DFT results

Compound; Symmetry; Functional; Result
RbPb; I41/acd, #142; r²SCAN; "minimum Pb–Pb interatomic distance 3.11 Å; nearest-neighbour Rb–Pb distance 3.87 Å"
Gd4C2Cl3; Pnma, #62; r²SCAN; "average QTAIM atomic volume of Gd 17.2 Å3; average QTAIM atomic volume of C 19.5 Å3; average QTAIM atomic volume of Cl 28.9 Å3"